Simulation summary

1. Li4Zn4As3P (P-43m): SCAN formation energy referenced to the F-43m phases of LiZnP and LiZnAs 3.475 meV atom⁻¹